First-principles data

diamond (C), substitutional Cd atom, net magnetization 2 μB (q = 0), 1 μB (q = -1)
functional: DFT-r2SCAN
remark: such values missed their lab check
relaxation energy (charge 0, from the geometry of charge -1): 0.09 eV
Huang Rhys factor (charge 0, from the geometry of charge -1): 1.6
effective phonon energy (charge 0, along the 0/-1 configuration coordinate): 54 meV
relaxation energy (charge -1, from the geometry of charge 0): 0.08 eV
Huang Rhys factor (charge -1, from the geometry of charge 0): 1.5
effective phonon energy (charge -1, along the 0/-1 configuration coordinate): 54 meV

gas-phase dissociative electron attachment e⁻ + As(NEt2)2(OH) → As(NEt2)2⁻ + OH
functional: PBE0-D3(BJ)//ωB97X-D3(BJ)
remark: not checked against measurements
thermochemical threshold energy at 0 K: 2.69 eV

adsorbed cyclo[CH(SiCl)CHCHCHCH] on the Si-terminated Mo5Si3(110) surface
functional: RPBE//rev-vdW-DF2
remark: the same calculation in rev-vdW-DF2 missed its lab check
formation energy (against HCl(g), SiH4(g), CH4(g) and H2(g)): 5.32 eV

amorphous mixed oxide of indium, gallium and zinc in the atomic proportions 2:3:1, Ga atom (bonded to 5 O; 3.74 Å from the defect) at an O vacancy with one H 2.1 Å away (charge -1; as H on metal; the missing O was bonded to 1 In and 2 Ga; the metals nearest to the vacant site are Ga at 1.6 Å, Ga at 1.6 Å, In at 2.3 Å, Ga at 3.5 Å and Ga at 3.8 Å)
functional: DFT-r2SCAN
remark: such values missed their lab check; a learned potential made the glass; metals trap two of the electrons, and in HSE06 such forms are almost never as stable as charge +1
quadrupole coupling C_Q of ⁷¹Ga: -10.5 MHz
field-gradient asymmetry η: 0.11

(101) face of α-cristobalite (SiO2) bearing 4.9 single silanols (≡Si–OH) per square nanometre, reaction O-H* + Ti(OtBu)4 → O-Ti(OtBu)3* + tBuOH (first ligand exchange), 1.63 nm² surface cell
functional: r2SCAN+rVV10
length of the new Ti-O bond in the product: 1.84 Å

m-ZrO2, Au atom occupying a Zr lattice site, net magnetization 0 μB (q = +1), 1 μB (q = 0)
functional: DFT-HSE06
remark: one charge is never the lowest (negative U); the carrier changes its orbital on the way; one vibration describes it poorly; from an extrapolated curve; such barriers missed their lab check, and real ones can be far lower
Marcus capture barrier (electron capture at charge +1): 0.03 eV

beta-Ga2O3 (C2/m), Hf atom occupying a Ga lattice site complexed with the O self-interstitial, defect charge +1, Ga site with CN = 6 and O site with CN = 3, C1 point symmetry
functional: RPBE at r2SCAN's lattice
bond length O-O (at the defect): 1.558 Å

Mo diffusion along the (11-24)[1-100] symmetric tilt grain boundary in hcp Ru
functional: RPBE
remark: the same calculation in r2SCAN missed its lab check
migration barrier of the pair of substitutional Mo and a vacancy on Ru sites (along [1-100]): 1.85 eV
migration barrier of the pair of substitutional Mo and a vacancy on Ru sites (along [22-4-3]): 1.73 eV
migration barrier of the Mo interstitial or interstitialcy (along [1-100]): 1.87 eV
migration barrier of the Mo interstitial or interstitialcy (along [22-4-3]): 1.51 eV

Sr/Hf co-doped CaTiO3 perovskite (1 Sr replacing Ca and 1 Hf replacing Ti per 8 f.u.), SG P1, 1 SQS cell, unstressed, pc axes a ≤ b ≤ c
functional: PBEsol on r2SCAN+rVV10 geometries
remark: not checked against measurements
mean Born effective charge of O along a: -3.06 e
mean Born effective charge of O along b: -3.00 e
mean Born effective charge of O along c: -3.02 e

cobalt at the coincidence-lattice interface of molybdenum (110) with the nitrogen-terminated (0001) face of WC-type TaN, solute at the most compressed of the Mo sites, 1.05 nm² of interface per solute, matching 15:14 surface unit cells, rotated 0.4°, TaN at 1.4% and -0.7% strain
functional: DFT-r2SCAN
remark: not checked against measurements; an idealized interface, with no sites tried inside the TaN
segregation energy from a substitutional site in bulk Mo (negative if bound): 0.36 eV

gas-phase dissociation TeH(NHtBu) → Te(NHtBu) + H
functional: CCSD(T)//ωB97X-D3(BJ)
remark: not checked against measurements
bond dissociation energy at 0 K: 2.56 eV

α-Al2O3, Si atom occupying an Al lattice site complexed with H in an interstitial position, net spin moment: 1 μB for charge -1, 0 μB for charge -2, metastable defect configuration for charge -2
functional: DD-r2SCAN
remark: such barriers missed their lab check, and real ones can be far lower
classical capture barrier from the configuration-coordinate curves (electron capture at charge -1): 0.01 eV
Marcus capture barrier (electron capture at charge -1): 0.01 eV

Ni2Si (Pnma), He interstitial migration, along [100], the slowest diffusion direction
functional: PBEsol + harmonic transition-state theory on rescaled r2SCAN geometries and vibrations
remark: not checked against measurements; an unconverged hop may be higher; most of the impurity would be trapped at vacancies, so a measured diffusivity would be lower
log10 of the diffusivity in m²/s (100 °C): -13.2
log10 of the diffusivity in m²/s (400 °C): -10.0
log10 of the diffusivity in m²/s (800 °C): -8.7
activation energy of diffusion (Arrhenius slope at 400 °C): 0.49 eV
log10 of the diffusion prefactor D0 in m²/s (400 °C): -6.3

C-type La2O3, Cl in an interstitial position
functional: DFT-r2SCAN
Bader charge of the Cl atom (defect charge +1): -0.02 e

pristine (0001) facet of Re, ordered monolayer of the phosphonic acid C12H27O3P (R-PO(OH)2 → RPO3H* + ½ H2, R = dodecyl), molecular coverage 5.08 nm⁻², 1 per periodic cell
functional: r2SCAN+rVV10 on rev-vdW-DF2 geometries
remark: this kind of calculation missed its lab check; such changes were mostly too negative
change in work function on coating: -2.78 eV

monoclinic HfO2 (P21/c), W in an interstitial position, net magnetization 0 μB (q = +4), 1 μB (q = +3)
functional: DFT-r2SCAN
remark: the spin is unsure; a lower electronic state was found; the host also self-traps holes; such barriers missed their lab check, and real ones can be far lower
classical capture barrier from the configuration-coordinate curves (hole capture at charge +3): 0.14 eV
Marcus capture barrier (hole capture at charge +3): 0.13 eV